Computed values

Cu2LaO2Te2Y (space group P4mm) / DFT-r2SCAN / gap slope with pressure 28.7 meV/GPa / calculated gap slope with log volume -2.15 eV / calculated least direct gap slope with log volume 0.60 eV / hydrostatic bulk modulus 75.1 GPa
B2BaO6Zn2 (space group P-1) / DFT-r2SCAN / gap slope with pressure 56.6 meV/GPa / calculated gap slope with log volume -3.71 eV / calculated least direct gap slope with log volume -2.97 eV / hydrostatic bulk modulus 65.4 GPa
C7H12O10SZn (space group Cc) / r2SCAN+rVV10 / gap slope with pressure -47.6 meV/GPa / calculated gap slope with log volume 1.38 eV / calculated least direct gap slope with log volume 1.38 eV / hydrostatic bulk modulus 29.0 GPa
AsCs4H5O16Se3 (space group P21) / DFT-r2SCAN / gap slope with pressure 38.6 meV/GPa / calculated gap slope with log volume -0.71 eV / calculated least direct gap slope with log volume -0.71 eV / hydrostatic bulk modulus 18.5 GPa
Ba3MgNbO9Ta (space group P3m1) / DFT-r2SCAN / gap slope with pressure 8.5 meV/GPa / calculated gap slope with log volume -1.22 eV / hydrostatic bulk modulus 144 GPa
vacancy-ordered double perovskite Cl6Cs2Sn / r2SCAN+rVV10 / gap slope with pressure -101 meV/GPa / calculated gap slope with log volume 1.56 eV / calculated least direct gap slope with log volume 1.56 eV / hydrostatic bulk modulus 15.5 GPa
Mg5STe4 (space group P3m1) / r2SCAN+rVV10 / gap slope with pressure -9.9 meV/GPa / calculated gap slope with log volume 0.41 eV / calculated least direct gap slope with log volume 0.41 eV / hydrostatic bulk modulus 40.9 GPa
CaCu(AsO4)(OH) (space group P212121) / DFT-r2SCAN / gap slope with pressure -28.0 meV/GPa / calculated gap slope with log volume 2.56 eV / calculated least direct gap slope with log volume 2.55 eV / log moment slope with log volume 0.06 / hydrostatic bulk modulus 91.1 GPa
Ag4SSe (space group I41md) / r2SCAN+rVV10 / gap slope with pressure -170 meV/GPa / calculated gap slope with log volume 4.16 eV / calculated least direct gap slope with log volume 4.16 eV / hydrostatic bulk modulus 24.4 GPa
Gd4O9Sr3 (space group R3) / DFT-r2SCAN / gap slope with pressure 13.6 meV/GPa / calculated gap slope with log volume -1.54 eV / calculated least direct gap slope with log volume -1.85 eV / log moment slope with log volume 0.02 / hydrostatic bulk modulus 113 GPa
GdO6PtSb (space group P312) / DFT-r2SCAN / gap slope with pressure 10.8 meV/GPa / calculated gap slope with log volume -1.67 eV / calculated least direct gap slope with log volume -2.15 eV / log moment slope with log volume 0.02 / hydrostatic bulk modulus 155 GPa
B2CaH4O6 (space group C2/c) / DFT-r2SCAN / gap slope with pressure 88.7 meV/GPa / calculated gap slope with log volume -6.55 eV / calculated least direct gap slope with log volume -5.84 eV / hydrostatic bulk modulus 73.8 GPa
C9H8Cl3NO2 (space group P-1) / r2SCAN+rVV10 / gap slope with pressure -87.4 meV/GPa / calculated gap slope with log volume 1.10 eV / calculated least direct gap slope with log volume 1.08 eV / hydrostatic bulk modulus 12.5 GPa
F6InSnV (space group P1) / r2SCAN+U+rVV10 / gap slope with pressure -45.5 meV/GPa / calculated gap slope with log volume 1.01 eV / calculated least direct gap slope with log volume 0.90 eV / log moment slope with log volume 0.00 / hydrostatic bulk modulus 22.2 GPa
As2Sn2Te5 (space group P-3m1) / r2SCAN+rVV10 / gap slope with pressure -95.7 meV/GPa / calculated gap slope with log volume 3.57 eV / hydrostatic bulk modulus 37.3 GPa
CrIn2S6Y (space group R3) / DFT-r2SCAN / gap slope with pressure 21.2 meV/GPa / calculated gap slope with log volume -1.77 eV / calculated least direct gap slope with log volume -1.33 eV / log moment slope with log volume 0.38 / hydrostatic bulk modulus 83.7 GPa
Ag2C2CaO6 (space group P-3) / r2SCAN+rVV10 / gap slope with pressure 57.3 meV/GPa / calculated gap slope with log volume -2.56 eV / calculated least direct gap slope with log volume -2.94 eV / hydrostatic bulk modulus 44.7 GPa
Bi2HfO6Sr (space group R3) / DFT-r2SCAN / gap slope with pressure -6.2 meV/GPa / calculated gap slope with log volume 0.37 eV / calculated least direct gap slope with log volume 1.08 eV / hydrostatic bulk modulus 59.6 GPa
elpasolite-type F6FeK2Li / r2SCAN+U / gap slope with pressure -12.1 meV/GPa / calculated gap slope with log volume 0.66 eV / calculated least direct gap slope with log volume 0.67 eV / log moment slope with log volume 0.00 / hydrostatic bulk modulus 54.8 GPa
BLiO2 (space group I-42d) / DFT-r2SCAN / gap slope with pressure 8.5 meV/GPa / calculated gap slope with log volume -1.46 eV / calculated least direct gap slope with log volume 0.14 eV / hydrostatic bulk modulus 172 GPa
BiCFO3 (space group P-62m) / DFT-r2SCAN / gap slope with pressure 51.2 meV/GPa / calculated gap slope with log volume -6.16 eV / calculated least direct gap slope with log volume -6.35 eV / hydrostatic bulk modulus 120 GPa
SrBiCuTe3 (space group P21/m) / r2SCAN+rVV10 / gap slope with pressure 62.1 meV/GPa / calculated gap slope with log volume -2.30 eV / calculated least direct gap slope with log volume -2.44 eV / hydrostatic bulk modulus 37.1 GPa
AlO4V (space group I-4) / DFT-r2SCAN / gap slope with pressure 323 meV/GPa / calculated gap slope with log volume -2.11 eV / calculated least direct gap slope with log volume -0.73 eV / hydrostatic bulk modulus 6.5 GPa
S2Sn (space group I-42d) / r2SCAN+rVV10 / gap slope with pressure -144 meV/GPa / calculated gap slope with log volume 2.18 eV / calculated least direct gap slope with log volume 2.18 eV / hydrostatic bulk modulus 15.1 GPa; vs experiment: S2Sn (P-3m1): bulk modulus = 27.9 GPa